Simulation summary

According to r2SCAN, B2 N3 Rh2 Y3 [I4/mmm, tetragonal] has a NN B–N separation of 1.49 angstrom, a NN Rh–B separation of 2.17 angstrom and a NN Y–N separation of 2.30 angstrom. At the r2SCAN level, Ag2 F6 K3 [I4/mmm, tetragonal] shows a NN Ag–F separation of 2.17 angstrom and a NN K–F separation of 2.50 angstrom. According to r2SCAN, Ba1 Ge1 Sn1 [P63/mmc, hexagonal] has a NN Sn–Ge separation of 2.78 angstrom, a NN Ba–Ge separation of 3.33 angstrom and a NN Ba–Sn separation of 3.51 angstrom. According to r²SCAN+rVV10, RbScP2S6 [Fdd2] has a NN P–S separation of 2.02 angstrom, a NN Sc–S separation of 2.56 angstrom and a NN Rb–S separation of 3.23 angstrom. At the r²SCAN+rVV10 level, Fr1 Ge1 Ir1 [P4/nmm, tetragonal] shows a NN Ir–Ge separation of 2.46 angstrom and a NN Fr–Ge separation of 3.56 angstrom. According to r2SCAN, Fe2 Ga9 La1 [P6/mmm, hexagonal] has a NN Fe–Ga separation of 2.27 angstrom and a NN La–Ga separation of 3.42 angstrom. At the r2SCAN level, B4 Rh5 Y2 [Fmmm, orthorhombic] shows a NN Rh–B separation of 2.10 angstrom and a NN Y–B separation of 2.95 angstrom. At the r²SCAN+U level, Hf1 Ni1 O6 Pt1 [P42nm, tetragonal] shows a NN Pt–O separation of 1.92 angstrom, a NN Ni–O separation of 1.99 angstrom and a NN Hf–O separation of 2.05 angstrom. At the r2SCAN level, Mg4ZnIn4 [I4/mmm] shows a NN Zn–In separation of 3.06 angstrom and a shortest Mg–Mg bond length of 3.07 angstrom. At the r2SCAN level, Mn5 Pd1 S8 [F-43m, cubic] shows a NN Mn–S separation of 2.35 angstrom and a NN Pd–S separation of 2.36 angstrom. At the r2SCAN level, Ag1 Cs1 O8 Ru2 [R-3, rhombohedral] shows a NN Ru–O separation of 1.73 angstrom, a NN Ag–O separation of 2.30 angstrom and a NN Cs–O separation of 3.19 angstrom. At the r2SCAN level, Cu3 Mn2 Pt3 [Pmmm, orthorhombic] shows a shortest Cu–Cu bond length of 2.64 angstrom, a NN Pt–Cu separation of 2.64 angstrom, a NN Mn–Cu separation of 2.65 angstrom and a NN Mn–Pt separation of 2.65 angstrom. According to r2SCAN, Si1 Zr2 [Pnma, orthorhombic] has a NN Zr–Si separation of 2.72 angstrom. At the r²SCAN+rVV10 level, K3 S6 Th2 Tl1 [C2/m, monoclinic] shows a NN Th–S separation of 2.62 angstrom, a NN K–S separation of 3.06 angstrom and a NN Tl–S separation of 3.13 angstrom. According to r2SCAN, Fe4 Pt1 [I4/m, tetragonal] has a shortest Fe–Fe bond length of 2.49 angstrom and a NN Fe–Pt separation of 2.60 angstrom. At the r²SCAN+rVV10 level, C13H18BF4NO2 [P21, monoclinic] shows a NN H–N separation of 1.02 angstrom, a NN C–H separation of 1.08 angstrom, a NN C–O separation of 1.21 angstrom, a NN B–F separation of 1.38 angstrom and a shortest C–C bond length of 1.39 angstrom. According to r2SCAN, HfZrZn4 [Immm] has a shortest Zn–Zn bond length of 2.47 angstrom, a NN Hf–Zn separation of 2.91 angstrom and a NN Zr–Zn separation of 2.91 angstrom. According to r2SCAN, Cl2 Eu1 F12 Ra6 [P-6, hexagonal] has a NN Eu–F separation of 2.40 angstrom, a NN Ra–F separation of 2.68 angstrom and a NN Ra–Cl separation of 3.41 angstrom. According to r²SCAN+rVV10, Ba2AuZnN [P21/m] has a NN Zn–N separation of 1.92 angstrom, a NN Au–Zn separation of 2.54 angstrom and a NN Ba–N separation of 2.59 angstrom. According to r²SCAN+rVV10, Al1 Ba2 Se5 Sn1 [Cmc21, orthorhombic] has a NN Al–Se separation of 2.35 angstrom, a NN Sn–Se separation of 2.66 angstrom and a NN Ba–Se separation of 3.22 angstrom. At the r2SCAN level, ZrSi [Pnma] shows a shortest Si–Si bond length of 2.45 angstrom and a NN Zr–Si separation of 2.74 angstrom. At the r2SCAN level, Au4 Mg1 Pt1 [C2/c, monoclinic] shows a shortest Au–Au bond length of 2.85 angstrom, a NN Mg–Au separation of 2.86 angstrom and a NN Pt–Au separation of 2.86 angstrom. At the r2SCAN level, AgAuTa2S4 [P-3m1] shows a NN Au–S separation of 2.33 angstrom, a NN Ag–S separation of 2.40 angstrom and a NN Ta–S separation of 2.46 angstrom. According to r²SCAN+rVV10, Bi4 Mg3 Sr2 [Cmce, orthorhombic] has a NN Mg–Bi separation of 2.90 angstrom and a NN Sr–Bi separation of 3.46 angstrom. At the r2SCAN level, Ga3 Ni1 Y2 [Cm, monoclinic] shows a NN Ni–Ga separation of 2.45 angstrom, a shortest Ga–Ga bond length of 2.59 angstrom and a NN Y–Ga separation of 2.96 angstrom. At the r²SCAN+U level, Ba3 Mn1 O9 Ru2 [P-3m1, trigonal] shows a NN Ru–O separation of 1.91 angstrom, a NN Mn–O separation of 2.13 angstrom and a NN Ba–O separation of 2.85 angstrom. At the r2SCAN level, ScHf2Ni2 [P4/mbm] shows a shortest Ni–Ni bond length of 2.60 angstrom, a NN Hf–Ni separation of 2.68 angstrom and a NN Sc–Ni separation of 2.89 angstrom. According to r2SCAN, Ca1 H6 Na1 Rh1 [F-43m, cubic] has a NN Rh–H separation of 1.65 angstrom, a NN Ca–H separation of 2.54 angstrom and a NN Na–H separation of 2.54 angstrom. At the r2SCAN level, Cu1 Ga1 Mg4 [I422, tetragonal] shows a NN Cu–Ga separation of 2.56 angstrom and a NN Mg–Cu separation of 2.80 angstrom. At the r²SCAN+rVV10 level, C12H12BrPS [P-1, triclinic] shows a NN C–H separation of 1.08 angstrom, a shortest C–C bond length of 1.35 angstrom, a NN C–P separation of 1.78 angstrom, a NN C–Br separation of 1.87 angstrom and a NN P–S separation of 1.96 angstrom. According to r²SCAN+rVV10, Pa1 Se6 Tl2 U2 [C2/m, monoclinic] has a NN Pa–Se separation of 2.88 angstrom, a NN U–Se separation of 2.93 angstrom and a NN Tl–Se separation of 3.28 angstrom. According to r2SCAN, Co1 V12 [R-3m, rhombohedral] has a shortest V–V bond length of 2.29 angstrom and a NN V–Co separation of 2.42 angstrom.